First-principles data

With r2SCAN, we obtain for the (010) surface of Pt5NiGe3 (space group Amm2) (11.5 Å film) a surface energy per unit area of 1.31 J m⁻².
With PET-OMat-S (machine-learned potential), we obtain for the (110) surface of HfPd5In4 (space group P4/mmm) (9.4 Å film) a surface energy per unit area of 0.86 J m⁻².